1. LaInS2 (I41/amd): HSE06, on optB86b-vdW's cells strain-induced shift in HSE06 Eg at 1% in-plane tension 105 meV